Simulation summary

compound, space group, case, theory, remark, "distance from the Zn atom to its nearest neighbour, P (charge 0) [Å]", displacement of the Zn atom from the lattice site (charge 0) [Å]
ordered Ga0.25Al0.75P, "P-43m, #215", "Ga-site Zn, an ordered alloy", DFT (r2SCAN), this charge state isn't settled, 2.33, 0.15